Simulation summary

r²SCAN+rVV10 gives SiH4 adsorbed on amorphous SiO2 (OSiMe3: 2.1 nm⁻², OH: 2.1 nm⁻²) (associative (non-dissociative) adsorption at 0.69 nm⁻²) (remark: distant slab atoms move, so it may depend on the cell's size; one small patch, and a learned potential made the glass; the surface is metastable, as it has a lower form) a smallest interatomic distance between non-bonded adsorbate Si and surface O atoms of 3.01 Å and a largest change in Si–H bond distance upon adsorption of 0.005 Å.
r²SCAN+rVV10 predicts that SiH4 adsorbed on the hydroxylated (110) surface of rutile SnO2 carrying 4.7 terminal and 4.7 bridging OH per nm² (associative (non-dissociative) adsorption at 0.78 nm⁻²) has a smallest interatomic distance between non-bonded adsorbate Si and surface O atoms of 3.11 Å and a largest change in Si–H bond distance upon adsorption of 0.003 Å.